First-principles data

We ran transition-state theory on optB88-vdW//r2SCAN+rVV10 on bis(ethylcyclopentadienyl)ruthenium adsorbed on a full inhibitor layer of trimethoxy(propyl)silane (bound by Si(nPr)(OMe)3 + H* → SiC5H13O2* + CH4O; 2.8 per nm²) on amorphous SiO2 with 4.1 OH per nm² (1.45 nm² cell, gas at 10 Pa) (remark: not checked against measurements; one patch of a glass that a learned potential made; the slab has a lower form; with estimated vibrations) and found that its log10 of the equilibrium site occupancy (fraction of sites) by the intact molecule at 250 °C, neglecting reactions is -6.9.